DFT results

Hf3ZrNi4Ga2Sb2 [C2] by hybrid DFT (HSE06) => volume 18 Å³/atom
MgSc5Cu3Ni3 [Imm2] by PET-OMat-S (machine-learned potential) => volume 16 Å³/atom
YPtAg [Cmcm] by r2SCAN+SOC => volume 20 Å³/atom
intermetallic Hf₂ScRh₂In₃ [No. 40] by PET-OMat-S (machine-learned potential) => volume 20 Å³/atom
ordered Rb₁.₅Li₀.₅AgBi [No. 6] by MACE-MPA-0 (machine-learned potential) (remark: doubtful: it relaxed to a cell whose proportions differ from the given one's by over 8%) => volume 37 Å³/atom
intermetallic ZrNbMn₄ [No. 164] by DFT (r2SCAN) (remark: doubtful: the cells may be in different spin or electronic states, so their differences needn't come from the stated change) => volume 16 Å³/atom
intermetallic LaZr₈ [No. 139] by DFT (r2SCAN) => volume 24 Å³/atom
ordered Sn₀.₂₅Si₀.₂₅Ge₀.₅C [No. 24] by hybrid DFT (HSE06) => volume 12 Å³/atom
intermetallic Co₂Cu₅ [No. 12] by r2SCAN+rVV10 => volume 11 Å³/atom
intermetallic Ag₂Pt₃Cu₃ [No. 166] by EAM (force field) => volume 14 Å³/atom
ruthenium nickel aluminum germanide Ru₄NiAl₄Ge [No. 8] by hybrid DFT (HSE06) => volume 13 Å³/atom
intermetallic Zr₂In [No. 12] by MACE-MPA-0 (machine-learned potential) => volume 23 Å³/atom
CoPt4Ni [P4/mmm] by EAM (force field) => volume 14 Å³/atom
Ca5Ir3S9O3 [P-62m] by SevenNet-l3i5 (machine-learned potential) => volume 20 Å³/atom
HgAsP [R3m] by MACE-MPA-0+D3(BJ) (machine-learned potential) => volume 25 Å³/atom
barium strontium tin oxide BaSrSn₃O₈ [No. 8] by PBEsol+D3 => volume 16 Å³/atom
ScCuAlSn [Pmmm] by MACE-MPA-0 (machine-learned potential) => volume 18 Å³/atom
manganese zinc gallium oxide MnZnGa₄O₈ [No. 216] by hybrid DFT (HSE06) => volume 11 Å³/atom
Ta5Pd [Cmmm] by DFT (r2SCAN) => volume 17 Å³/atom
ordered Cs₀.₅Rb₀.₅Ag₃TeS [No. 8] by DFT (PBEsol) => volume 32 Å³/atom
MnCoFe3Ni3 [I4mm] by MACE-MPA-0 (machine-learned potential) => volume 12 Å³/atom
intermetallic CaScPt₂Al [No. 119] by PET-MAD-S 1.6 (machine-learned potential) => volume 21 Å³/atom
intermetallic MgY₂ZnCd₃ [No. 8] by PET-MAD-S 1.6 (machine-learned potential) => volume 23 Å³/atom
ordered Hf₀.₅Ti₀.₅VSe₄ [No. 12] by rVV10 => volume 23 Å³/atom
tin zirconium oxide SnZrO₃ [No. 148] by rVV10 => volume 18 Å³/atom
ordered Ga₀.₂₅Al₀.₇₅P₀.₂₅Sb₀.₇₅ [No. 160] by PET-OMat-S (machine-learned potential) => volume 28 Å³/atom
intermetallic TaTi₄Nb₄ [No. 42] by DFT (r2SCAN) => volume 18 Å³/atom
CoSb2-type RhP₂ by SevenNet-l3i5 (machine-learned potential) => volume 15 Å³/atom
Pd3Te2 [Cmcm] by DFT (PBEsol) => volume 19 Å³/atom
TiTaSi [P4/nmm] by DFT (r2SCAN) => volume 16 Å³/atom
Mg2Sc2Ag3 [R-3m] by DFT (PBEsol) => volume 20 Å³/atom
Cs₃PSe₃ [No. 160] by DFT (PBEsol) => volume 36 Å³/atom